DFT results

Calculations on Zr3Ga3Al (space group C2/m) with GGA-PBEsol yield a density of states within about 0.4 eV of the Fermi energy of 0.505 states/eV per atom, a Voigt–Reuss–Hill shear modulus of 74.75 GPa, an E_VRH of 186.2 GPa, a Poisson's ratio (Voigt–Reuss–Hill average) of 0.245, an isotropic aggregate VP of 5.770 km s⁻¹ and a polycrystalline shear wave velocity of 3.351 km s⁻¹. With HSE, we obtain for NaPdTl2F6 (space group I4/mmm) a density of states within about 0.4 eV of the Fermi energy of 0.270 states/eV per atom. Calculations on neutral Mg on the Cu site in MgCu2In (space group P63/mmc) (periodic cell with 32 atoms) with HSE yield a density of states within about 0.4 eV of the Fermi energy of 0.241 states/eV per atom. Calculations on neutral B on the Fe site in FeAl2B2 (space group P4/mbm) (periodic cell with 40 atoms) with GGA-PBEsol yield a density of states within about 0.4 eV of the Fermi energy of 0.343 states/eV per atom, a spin polarization ratio near the Fermi energy of 0.74 % and a largest on-site spin moment of 0.413 Bohr magnetons. With GGA-PBEsol, we obtain for NbPd6Sb (space group P4/mmm) a density of states within about 0.4 eV of the Fermi energy of 0.616 states/eV per atom. Calculations on PdAu12Ag3 (space group P4/mmm) with r²SCAN yield a density of states within about 0.4 eV of the Fermi energy of 0.295 states/eV per atom. With GGA-PBEsol, we obtain for a neutral Y vacancy (site 1 of 5) in Y12In3Al (space group P4/mmm) (periodic cell with 32 atoms) a density of states within about 0.4 eV of the Fermi energy of 1.155 states/eV per atom. With optB88-vdW, we obtain for Se substituting for S (site 1 of 4) in ZrWMo2S8 (space group P-6m2) (1 in 24) (remark: doubtful: the cells may differ in a second way, such as a distortion that only some of them made, so their differences needn't come from the stated change) a density of states within about 0.4 eV of the Fermi energy of 0.129 states/eV per atom. With OFR2, we obtain for neutral Ag on the Sb site in Au2AgInSb (space group P3m1) (periodic cell with 30 atoms) a density of states within about 0.4 eV of the Fermi energy of 0.352 states/eV per atom. With HSE, we obtain for substitutional Zr on the Ca site in Ca2Pd3Zn (space group R-3m) (1 out of 8) a density of states within about 0.4 eV of the Fermi energy of 0.365 states/eV per atom. Calculations on a neutral C vacancy (next to 1 Hf, 3 Nb and 2 W) in HfNb4WC4 (space group P-1) (periodic cell with 30 atoms) with HSE yield a density of states within about 0.4 eV of the Fermi energy of 0.288 states/eV per atom. Calculations on neutral Sb on the Sn site (next to 11 Ag and 1 Cu) in Ag11CuSn3Sb (space group Pmm2) (periodic cell with 32 atoms) with BEEF-vdW yield a density of states within about 0.4 eV of the Fermi energy of 0.259 states/eV per atom. With WC, we obtain for substitutional Pt on the Bi site in kusachiite (Bi2CuO4) (1 out of 8) (remark: not the ground state) a density of states within about 0.4 eV of the Fermi energy of 0.351 states/eV per atom, a cell spin magnetic moment of 0.001 Bohr magnetons and a largest on-site spin moment of 0.002 Bohr magnetons. With rVV10, we obtain for substitutional Hf on the Ti site in 1T-TiSe2 (space group P-3m1) (1 out of 9) a density of states within about 0.4 eV of the Fermi energy of 0.372 states/eV per atom. Calculations on Pt4Se3S (space group Pm-3m) with BEEF-vdW yield a density of states within about 0.4 eV of the Fermi energy of 0.541 states/eV per atom, a Voigt–Reuss–Hill shear modulus of 30.83 GPa, an E_VRH of 85.14 GPa, a Poisson's ratio (Voigt–Reuss–Hill average) of 0.381, an isotropic aggregate VP of 3.682 km s⁻¹ and a polycrystalline shear wave velocity of 1.614 km s⁻¹. With LDA, we obtain for substitutional Bi on the Zr site (site 2 of 4) in Zr5Te6 (space group P-3m1) (1 out of 15) a density of states within about 0.4 eV of the Fermi energy of 0.637 states/eV per atom. Calculations on TaFePd14 (space group P4/mmm) with HSE03 yield a density of states within about 0.4 eV of the Fermi energy of 0.602 states/eV per atom, a spin polarization ratio near the Fermi energy of -27.44 % and a largest on-site spin moment of 3.847 Bohr magnetons. With GGA-PBEsol, we obtain for substitutional Mn on the Zn site in Zn2AlTe4 (space group P-42m) (1 out of 8) a density of states within about 0.4 eV of the Fermi energy of 0.449 states/eV per atom, a spin polarization ratio near the Fermi energy of 20.58 %, a cell spin magnetic moment of 2.457 Bohr magnetons and a largest on-site spin moment of 3.398 Bohr magnetons. Calculations on substitutional Ag on the Pt site (next to 4 Mg and 8 Pt) in MgPt6Bi (space group P4/mmm) (1 out of 24) with HSE yield a density of states within about 0.4 eV of the Fermi energy of 0.339 states/eV per atom. With r²SCAN, we obtain for MnCuPt8Pd6 (space group Cmmm) a density of states within about 0.4 eV of the Fermi energy of 1.064 states/eV per atom, a spin polarization ratio near the Fermi energy of 2.24 % and a largest on-site spin moment of 4.009 Bohr magnetons. With r2SCAN+D3(BJ), we obtain for neutral Zr on the Hf site (site 1 of 6) in Hf6Zr2C3N5 (space group Cm) (periodic cell with 48 atoms) a density of states within about 0.4 eV of the Fermi energy of 0.238 states/eV per atom. Calculations on As substituting for Sb (4-fold site) in Sr2PdCu4Sb3 (space group C222) (1 in 9) with r²SCAN yield a density of states within about 0.4 eV of the Fermi energy of 0.281 states/eV per atom. Calculations on YPd2Sb (space group P63/mmc) with HSE yield a density of states within about 0.4 eV of the Fermi energy of 0.444 states/eV per atom. With WC, we obtain for substitutional Ni on the vanadium site in HfV2H4 (space group I41/a) (12.5% Ni doping) a density of states within about 0.4 eV of the Fermi energy of 0.466 states/eV per atom. Calculations on neutral Hf on the Ga site (next to 4 Ga, 2 Hf and 6 Ti) in HfTi5Ga6 (space group Immm) (periodic cell with 36 atoms) with BEEF-vdW yield a density of states within about 0.4 eV of the Fermi energy of 0.795 states/eV per atom. With r²SCAN, we obtain for Hf3Ti4N7 (space group I4mm) a density of states within about 0.4 eV of the Fermi energy of 0.392 states/eV per atom. With r2SCAN+rVV10+SOC, we obtain for ZrNi2Si2 (space group I4/mmm) a density of states within about 0.4 eV of the Fermi energy of 0.576 states/eV per atom. Calculations on HfTi4Se8Te2 (space group P-3m1) with r2SCAN+SOC yield a density of states within about 0.4 eV of the Fermi energy of 0.377 states/eV per atom. Calculations on Zr substituting for Ta (site 1 of 3) in Ta7Nb (space group I4/mmm) (7.14% Zr) with GGA-PBEsol yield a density of states within about 0.4 eV of the Fermi energy of 1.368 states/eV per atom. With GGA-PBEsol, we obtain for neutral Cu in an interstitial position in Cs2KTiF6 (space group Fm-3m) (periodic cell with 30 atoms) a density of states within about 0.4 eV of the Fermi energy of 0.346 states/eV per atom and a largest on-site spin moment of 0.626 Bohr magnetons. With r²SCAN, we obtain for substitutional Rb on the Ba site in Ba2PdO2F2 (space group I4/mmm) (1 out of 10) a density of states within about 0.4 eV of the Fermi energy of 0.444 states/eV per atom. With BEEF-vdW, we obtain for FeBiO4 (space group I41md) (remark: doubtful: the result may owe much to the strain of another method's geometry) a density of states within about 0.4 eV of the Fermi energy of 0.321 states/eV per atom, a spin polarization ratio near the Fermi energy of -23.74 % and a largest on-site spin moment of 2.772 Bohr magnetons.